Calculated properties

At the PBEsol level, B1 YN (ε_[001] = -3%, uniaxial) (remark: without LO-TO splitting) shows a top zone-centre optical mode of 315 cm-1.
According to vdW-DF-cx, NaRbSe in P4/nmm (remark: without LO-TO splitting) has a top zone-centre optical mode of 194 cm-1.
At the r2SCAN level, Zr2Ag3 in P4/nmm (remark: without LO-TO splitting) shows a top zone-centre optical mode of 218 cm-1.
At the PBEsol level, Ca3Sn2PbTe6 in C2/m (remark: without LO-TO splitting) shows a top zone-centre optical mode of 165 cm-1.
According to HSE06, Ba2Mg3In in R-3m (remark: without LO-TO splitting) has a top zone-centre optical mode of 211 cm-1.
At the MACE-MPA-0 (machine-learned potential) level, YLuNb2O8 in Cm (remark: without LO-TO splitting) shows a top zone-centre optical mode of 836 cm-1.
According to SG4, orthorhombic LaLuO3 (remark: without LO-TO splitting) has a top zone-centre optical mode of 624 cm-1.
According to r2SCAN, Y2AlSi2 in Immm (ε_biax = -0.5% in the (001) plane) (remark: without LO-TO splitting) has a top zone-centre optical mode of 371 cm-1.
According to PET-MAD-S 1.6 (machine-learned potential), Nb2AlC in R-3m (+3% (0001) biaxial strain, out-of-plane dimension fixed) (remark: without LO-TO splitting) has a top zone-centre optical mode of 598 cm-1.
According to r2SCAN+D3(BJ), Cs2Rb2OAt2 in I4/mmm (remark: without LO-TO splitting) has a top zone-centre optical mode of 246 cm-1.
According to PBEsol, PbSnSeTe in R3m (remark: without LO-TO splitting) has a top zone-centre optical mode of 122 cm-1.
According to r2SCAN, orthorhombic TiPd martensite (remark: without LO-TO splitting) has a top zone-centre optical mode of 244 cm-1.
According to PET-OMat-S (machine-learned potential), MoNi3 in Pmmm (remark: without LO-TO splitting) has a top zone-centre optical mode of 262 cm-1.
According to HISS, TaRuNiAl in F-43m (remark: without LO-TO splitting) has a top zone-centre optical mode of 301 cm-1.
At the MACE-MPA-0 (machine-learned potential) level, BaScSiF in P4/nmm (ε_biax = -1.5% in the (100) plane) (remark: without LO-TO splitting) shows a top zone-centre optical mode of 298 cm-1.
At the PBEsol level, Y4GeO8 in C2/m (remark: without LO-TO splitting) shows a top zone-centre optical mode of 736 cm-1.